| Compound | Case | Functional | Remark | C_Q(⁷¹Ga) [MHz] |
|---|---|---|---|---|
| reduced-density amorphous InGaZnO4 (ρ = 5.24 g cm⁻³) | Ga atom (bonded to 4 O; 3.15 Å from the defect) at an O vacancy (charge +2; the missing O was bonded to 1 In and 2 Zn; nearest metals Zn at 2.2 Å, In at 2.4 Å, Zn at 3.0 Å, Ga at 3.1 Å and Ga at 3.2 Å) | HSE06 on r2SCAN geometries | such values missed their lab check; a learned potential made the glass | -18.5 |